Simulation summary

Task: estimate the PBEsol on HSE06 geometries result for a Mn_Si center in 4H-SiC (P63mc) (4H polytype, charge +1, spin 1, on the hexagonal site of Si, about C3v symmetry, nucleus: Si with 4 C at 1.87 to 1.90 Å, 3.11 Å from the atom with the most spin, mean of 3 alike) (remark: may be spin-contaminated; the isotropic part lacks core polarization).
Answer: isotropic ²⁹Si hyperfine coupling a -6.54 MHz and axial ²⁹Si hyperfine coupling b (A∥ = a + 2b) -1.22 MHz

Task: estimate the HSE06 result for a nearest-neighbor Se_Si–V_Si pair in diamond cubic Si (charge -1, spin 1/2, about Cs symmetry, nucleus: Si with 4 Si at 2.37 to 2.43 Å, 2.43 Å from the atom with the most spin, mean of 2 alike) (remark: sensitive to the k-mesh; rough, as it's sensitive to the k-mesh; the isotropic part lacks core polarization).
Answer: isotropic ²⁹Si hyperfine coupling a -58.4 MHz and axial ²⁹Si hyperfine coupling b (A∥ = a + 2b) -5.99 MHz

Task: estimate the r²SCAN on HSE06 geometries result for a nearest-neighbor F_O–V_O pair in low quartz (SiO2) (charge 0, spin 1/2, about C1 symmetry, nucleus: Si with 2 O at 1.65 Å and 1 Si at 2.40 Å, part of the defect and with the most spin) (remark: the isotropic part lacks core polarization).
Answer: isotropic ²⁹Si hyperfine coupling a -641 MHz and axial ²⁹Si hyperfine coupling b (A∥ = a + 2b) -67.4 MHz